We ran r2SCAN on zirconium at the Σ19 (331)[1-10] symmetric tilt grain boundary in face-centered cubic copper (substituting for Cu on the boundary plane, one solute atom per 1.11 nm²) (remark: this method missed its lab check) and found that its segregation energy from a substitutional site in bulk Cu (negative if bound) is -0.77 eV.